First-principles data

| crystal | symmetry | case | method | remark | result |
|---|---|---|---|---|---|
| Ag2S3SeSnZn | P1 | - | PBEsol | - | mean atomic volume 23.0 Å3/atom |
| GaIn3P4 | Pmm2 | - | WC | - | mean atomic volume 24.5 Å3/atom |
| Ir2VZn | P4/mmm | +2% biaxial strain in the (001) plane, other dimensions held | AM05 | - | calculated VBM–CBM gap 0.00 eV |
| palladium monotelluride | R3m | - | OFR2 | - | density of states within about 0.2 eV of the Fermi energy 0.442 states/eV per atom |
| Cu2GeHgSSe2Te | P1 | - | PET-OMAD-S (machine-learned potential) | without LO-TO splitting | highest-frequency Γ mode without LO–TO splitting 316 cm⁻¹ |
| Ta2NbMo2Rh | I4/mmm | - | PBEsol | - | density of states within about 0.4 eV of the Fermi energy 0.681 states/eV per atom; Hill-averaged shear modulus GH 76.99 GPa; modulus of elasticity (Hill average) 208.9 GPa; maximum zone-centre vibrational frequency of the computational cell 256.8 cm⁻¹; enthalpy of mixing ΔH_mix from the P4/mmm end members Ta3Mo2Rh and Nb3Mo2Rh 1.205 meV per atom; Poisson's ratio (Voigt–Reuss–Hill average) 0.357 |
| PdSiZr | P-6m2 | - | PBEsol | - | directionally averaged resistivity–mean free path product 15.08 10⁻¹⁶ Ω m²; ρλ figure of merit for basal-plane transport 20.31 10⁻¹⁶ Ω m²; (ρλ)_c 9.957 10⁻¹⁶ Ω m²; Poisson's ratio (Voigt–Reuss–Hill average) 0.298; isotropic aggregate VP 5.944 km s⁻¹; shear sound speed (polycrystalline) 3.186 km s⁻¹ |
| CdMg2Te4Zn | Cm | - | MACE-MPA-0+D3(BJ) (machine-learned potential) | - | enthalpy of formation -0.57 eV/atom |
| CoPtSi4 | P4/mmm | at 6 GPa | BEEF-vdW | - | mean atomic volume 14.0 Å3/atom |
| Rb2AcYTe3S | Pm | - | r2SCAN | - | hole effective mass mh* harmonically averaged over directions 0.493 m0; maximum zone-centre vibrational frequency of the computational cell 207.8 cm⁻¹; enthalpy of mixing ΔH_mix from the P2/m end members Rb2AcYTe4 and Rb2AcYS4 41.01 meV per atom |
| MoSi8VW2 | Pmmm | - | PBEsol | - | enthalpy of formation -0.51 eV/atom |
| AcO6ScTe | P312 | +2% uniaxial strain along [0001] | revTPSS | - | mean atomic volume 15.0 Å3/atom |
| CaGeS2 | Pm | - | GW (G0W0 from HSE06) | - | calculated smallest direct gap 1.108 eV |
| AsAuSr | P6_3/mmc | - | PBEsol | without LO-TO splitting | highest-frequency Γ mode without LO–TO splitting 168 cm⁻¹ |
| CoIn4 | I4/mmm | - | SevenNet-l3i5 (machine-learned potential) | - | enthalpy of formation 0.06 eV/atom |
| NbGa | Cmcm | -0.5% biaxial strain in the (010) plane | r2SCAN | - | a-axis length 3.525 Å; unit-cell parameter b 9.960 Å; c-axis lattice parameter 3.729 Å; crystallographic density Dx 8.252 g cm⁻³; average nearest-neighbor distance 2.537 Å; minimum distance from Nb to its nearest neighbors 2.639 Å |
| CCl2La2 | P-3m1 | - | rVV10 | - | electron band mass 0.54 m0 |
| lanthanum vanadate | I4_1/a | - | r2SCAN | - | lowest Γ-point phonon frequency excluding acoustic modes (imaginary reported as negative) 105.6 cm⁻¹ |
| CdSnO3 | P21/m | -2.25% uniaxial strain along [010] | r2SCAN | - | mean atomic volume 14.8 Å3/atom |
| BrClLuScSe2 | Pmm2 | - | HSE06+D3 | without LO-TO splitting | highest-frequency Γ mode without LO–TO splitting 300 cm⁻¹ |
| Al2IrRu2Ti | Cmmm | - | HSE06 | without LO-TO splitting | highest-frequency Γ mode without LO–TO splitting 368 cm⁻¹ |
| AsCu3S3Se | R3m | - | r2SCAN-L | - | enthalpy of formation -0.23 eV/atom |
| In4N4SZn | R3m | -2% biaxial strain in the (0001) plane | r2SCAN | without LO-TO splitting | highest-frequency Γ mode without LO–TO splitting 618 cm⁻¹ |
| Ga2In3As3Sb2 | Imm2 | - | PBEsol | - | lowest Γ-point phonon frequency excluding acoustic modes (imaginary reported as negative) 29.89 cm⁻¹ |